Computed values

We ran HSE06+BSE on theta-Al2O3 (space group C2/m) (+2.25% shear strain between [100] and [010]) and found that its refractive index at 589 nm with excitons is 1.802. Measurements on unstrained Al2O3 (phase not stated) find a refractive index of 1.77 (at 589 nm).

When Ru2Si (space group #194) is calculated with GGA-PBEsol, the density of states within about 0.2 eV of the Fermi level is 1.314 states/eV per atom.

When NbW3C4 (space group #42) is calculated with r2SCAN+rVV10 (remark: doubtful: it includes the strain energy of another functional's geometry), the formation energy is -0.24 eV/atom.

We ran SevenNet-l3i5 (machine-learned potential) on CsMnSb (space group #129) and found that its volume is 37.8 Å³/atom.